{"compound": "CNSOF₅", "space_group": "P-1", "method": "r2SCAN+rVV10", "formation energy [eV/atom]": -1.34}
{"compound": "Ca₈La₈Co₇RhNb₈O₄₈", "space_group": "P1", "method": "r2SCAN+U", "formation energy [eV/atom]": -3.02}
{"compound": "KGdPdO₃", "space_group": "C2/m", "method": "r²SCAN", "density [g/cm³]": 6.44, "energy above competing phases [meV/atom]": 7, "cohesive energy [eV/atom]": 5.07}
{"compound": "RbNi₂In₉", "space_group": "P6/mmm", "method": "r2SCAN+rVV10", "bulk modulus [GPa]": 54}